[r²SCAN] alpha-quartz SiO2 (P3221), Al on Si's site next to a vacancy of O, net spin 1 μB at charge 0 and 0 μB at charge -1 (remark: one charge is never the lowest (negative U); this method missed its lab check): transition level above valence band (0/-1) = 2.81 eV, transition level below conduction band (0/-1) = 3.80 eV
[HSE06] alpha-Al2O3 (R-3c), C on O's site next to interstitial Cu, charge 0, spin 1/2, about C1 symmetry, nucleus: Al with 5 O at 1.84 to 2.12 Å, 1 C at 1.93 Å and 1 Cu at 2.21 Å, 2.21 Å from the atom with the most spin: quadrupole coupling eQVzz/h of ²⁷Al = -16.9 MHz, field-gradient asymmetry η = 0.10, net spin on the atom (in its Voronoi cell) = 0.010 electrons, net s spin on the atom (in its PAW sphere) = 0.002 electrons, net p spin on the atom (in its PAW sphere) = 0.003 electrons, net d spin on the atom (in its PAW sphere) = 0.003 electrons
[r²SCAN] ZrC (Fm-3m), in shear on (001) along [110], other stresses relaxed: shear modulus (at small strain) = 164 GPa
[B3LYP-D4/C-PCM] Si(OH)2F-OSiH3 + H2O (aq), TS3 of Si-O cleavage, SiO2 cluster model, 4 further explicit waters, in pure water, associative path; at this point: H transfer: Si-O distance (bond to the leaving group) = 1.866 Å, magnitude of the imaginary frequency = 416 cm-1
[r²SCAN] a-InGaO (In:Ga = 1:1), O atom (bonded to 3 In and 1 Ga; 3.95 Å from the defect) at an O vacancy holding one H (charge +1; as H on metal; the missing O was bonded to 2 In and 2 Ga; nearest metals Ga at 2.1 Å, In at 2.2 Å, Ga at 2.4 Å, In at 2.9 Å and In at 3.4 Å) (remark: not checked against measurements; a learned potential made the glass; the structure isn't a minimum in HSE06; without the cell's charged background, about 0.2 eV higher per unit of positive charge; with the core hole its sign may differ): initial-state O 1s binding-energy shift (relative to its element's mean in the defect-free film) = 0.41 eV, initial-state O 1s binding-energy shift (relative to the same atom without the defect) = 0.54 eV
[r2SCAN+rVV10] clean Ru(0001), band of the rock of CH3 bonded to N (mixed with the Ta-N stretch of N bonded to two C, Ru and Ta; the 4th highest in wavenumber of 4 such; one mode per cell) at the reacting site after the step Ta(NMe2)5 → Ta(NMe2)4* + NMe2*, 1.0 nm² per periodic cell (remark: the product may have lower forms): share of the named motion in the band = 46 %
[r2SCAN with HSE06 band edges + a polaron self-interaction correction] monoclinic Al7BN8 (Cm, #8), K dopant on a B site (KB), ordered phase of the alloy (remark: not converged with the cell's size; such peaks were too low in GaN): emission peak if radiative (electron capture at charge -1) = 2.54 eV
[r2SCAN+rVV10//rev-vdW-DF2] N transfer from adsorbed HfNBr to the Hf/N-terminated HfN(100) surface to give HfBr* and N* (remark: this method puts whole depositions too far uphill): reaction energy (each species adsorbed separately) = 2.80 eV
[PBEsol on r2SCAN geometries] K substituting for Nb in amorphous Ni60Nb40, mean of the per-site values (remark: not checked against measurements; a learned potential made the glass; only 2 sites gave a value): substitution energy (against bulk K and bulk Nb) = 4.39 eV
[r2SCAN on HSE06 geometries] monoclinic HfO2 (P21/c, #14), defect pair of a Ti dopant on a Hf site and a F dopant on an O site (TiHf–FO), charge 0, spin 1/2, on the O site with 3 Hf at a mean 2.08 Å, about C1 symmetry, nucleus: Hf with 7 O at 2.05 to 2.26 Å, 3.57 Å from the atom with the most spin: net spin on the atom (in its Voronoi cell) = 0.002 electrons
[LAK with a full core hole on r2SCAN geometries] amorphous mixed oxide of indium, gallium and zinc in the atomic proportions 3:1:1, O atom (neighbours In at 2.03 Å (which has 5 O), In at 2.04 Å (5 O), In at 2.16 Å (6 O); 3.88 Å from the defect) at an O vacancy (charge 0; the missing O was bonded to 1 In and 2 Ga; nearest metals In at 1.4 Å, Ga at 1.8 Å, Ga at 2.3 Å, In at 3.5 Å and In at 3.5 Å), spectrum broadened by 1 eV, photon energies calibrated using the experimental ZnO peak (remark: not checked against measurements; a learned potential made the glass; it may ionize in a larger cell): peak cross-section of the O K-edge absorption (1st of 4 peaks) = 0.82 Mb, peak cross-section of the O K-edge absorption (2nd of 4 peaks) = 0.64 Mb, peak cross-section of the O K-edge absorption (3rd of 4 peaks) = 0.64 Mb, peak cross-section of the O K-edge absorption (4th of 4 peaks) = 0.47 Mb
[r2SCAN+rVV10] wurtzite AlN with Ca on 16.7% of the cation sites and Ti on 16.7% of the cation sites, (0001) film at -3% biaxial strain, one quasi-random Al32Ca8Ti8N48 cell, uniform polarization reversal through the layered hexagonal structure: volume per cation site (at the transition state) = 21.33 Å³, c/a ratio (at the transition state) = 1.573, calculated band gap (at the transition state) = 1.6 eV